Computed values

According to PET-OMat-S (machine-learned potential), a neutral tellurium vacancy defect (site 2 of 2) in monoclinic Ge3STe2 (space group Cm, monoclinic) (24-atom cell, from the pure elements) has a ΔE_f of 2.13 eV. At the DFT-PBE level, Ga substituting for Si (site 2 of 2) in Ge5Si (space group R3) (1 in 4) shows an a-axis length of 6.965 Å, a length of lattice vector c of 20.04 Å, an average of the 4 shortest interatomic distances from the doping site of 2.478 Å and a relative change in volume per atom of 0.536 %. At the DFT-PBEsol level, a neutral oxygen vacancy defect (site 1 of 4) in monoclinic ordered Na0.5Li0.5YO2 (space group P21, monoclinic) (32-atom cell, from the pure elements) shows a ΔE_f of 6.56 eV. According to DFT-PBEsol, orthorhombic Eu-Pt-Ga compound EuPtGa3 (space group Fmm2, orthorhombic) has an average volume per atom of 19.3 Å³ per atom.